DFT-PBEsol predicts that tetragonal Fe2NiB (space group I-4) (under uniaxial strain of +4.5% in the [100] direction) has a net magnetic moment of 0.98 μB/atom.
hybrid DFT (HSE06) gives monoclinic Ba4SiBr4 (space group C2/m) (in the Ba4SiCl4 lattice) a theoretical smallest direct gap of 0.575 eV.
DFT-PBEsol predicts that RbLiGeF6 (space group P312) (+2% biaxial strain in the (11-20) plane) has a theoretical smallest direct gap of 6.178 eV.
SevenNet-0 (machine-learned potential) gives tetragonal Mg4ZrAg5 (space group P4/mmm) a formation energy of -0.18 eV/atom.
TASK predicts that tetragonal Ba2Ag2ZnO2Se2 (space group I4/mmm) has a mean electron effective mass of 0.21 m_e.
SevenNet-0 (machine-learned potential) gives monoclinic Hf2RuGe (space group P21/m) (remark: without LO-TO splitting) a highest zone-center phonon frequency of 213 cm-1.
hybrid DFT (HSE06) gives delafossite YCuO2 (space group R-3m) (+2.4% biaxial strain in the (10-10) plane) a strain normal to the (10-10) plane of -1.841 %.
DFT-PBEsol predicts that tetragonal CuGaCl4 (space group I-4) has a theoretical smallest direct gap of 1.912 eV.
OFR2 predicts that tetragonal La2Hf2O5Se2 (space group I4/mmm) has a median energy of the optical transitions of 6.532 eV.
DFT (LDA) predicts that cubic TaIrCu4 (space group F-43m) has a Poisson's ratio (Hill average) of 0.314, a longitudinal speed of sound in a polycrystal of 5.376 km/s, a transverse speed of sound in a polycrystal of 2.798 km/s and an elastic Debye temperature of 406.1 K.
evGW@r2SCAN gives trigonal Al5InP2As4 (space group P3m1) a theoretical band gap of 1.37 eV.
DFT (r2SCAN) gives orthorhombic MgSnZn2O4 (space group Pmm2) a volume of 13.9 Å³/atom.